Calculated properties

When one extra H2O molecule (intact or dissociated into two OH groups) in low-density a-InGaZnO₄ (4.75 g/cm³) (at a site beside a void where it rests at charge 0 as two hydroxyls, with O bonded to In at 2.08 Å, In at 2.10 Å, and O bonded to In at 2.03 Å) is calculated with HISS (remark: a learned potential made the glass; not checked against measurements, and a related check on crystals missed; one site in one model), the energy change on splitting the molecule into two hydroxyl groups is -0.63 eV.